Simulation summary

We ran HSE06 on r2SCAN geometries on an O atom (bonded to 2 In and 2 Zn; 2.58 Å from the defect) at interstitial H (charge -1; as H on metal; nearest metals Ga at 1.8 Å, In at 2.0 Å, Zn at 2.3 Å, Ga at 2.9 Å and In at 3.2 Å) in am-InGaZnO₄ (remark: such values missed their lab check; a learned potential made the glass; usually not the lowest form at this charge; includes a lasting rearrangement of the glass) and found that its ¹⁷O quadrupolar coupling constant C_Q is 1.05 MHz.